Computed values

AuCu2Ag [I-4m2]
functional: r2SCAN
cell volume per atom: 14.5 Å^3/atom

GaLuO$_3$ [Pm$\bar{3}$m, no. 221]
functional: MACE-MPA-0 (machine-learned potential)
polycrystalline longitudinal sound velocity: 5.979 km s⁻¹
polycrystalline shear wave velocity: 3.196 km s⁻¹
Debye temperature Θ$_D$ from the average sound velocity: 478.4 K

Nb2SnSe6 [C2/m]
functional: r2SCAN-L
remark: doubtful: it includes the strain energy of another functional's geometry
formation enthalpy: -0.72 eV atom⁻¹

FeKO$_3$ [Pm$\bar{3}$m, no. 221]
functional: HSE06
net magnetic moment μ: 0.93 μ_B/atom

C$_{14}$H$_{24}$Si$_2$ [C2/m, no. 12]
functional: r2SCAN+D3(BJ)
theoretical min. direct gap: 4.929 eV

Na2CdSiSeS3 [P2]
functional: r2SCAN
orientationally averaged effective hole mass (harmonic average): 1.062 m0
energy relative to the ordered Cm structure: -0.333 meV per atom

GaCuCl$_4$ [I$\bar{4}$, no. 82]
functional: PBEsol
remark: doubtful
orientationally averaged effective hole mass (harmonic average): 4.746 m0
Hill-averaged Poisson ratio: 0.195

GaCu$_4$Y$_5$ [P4/mmm, no. 123]
functional: r2SCAN
mean density of states in a window of roughly ±0.2 eV centred on E$_F$: 0.573 states/eV per atom